Simulation summary

We ran ωB97X-D3(BJ) on gaseous GeH3(NHtBu) (name: (tert-butylamino)germane) and found that its largest H-Ge-N angle is 114 degrees.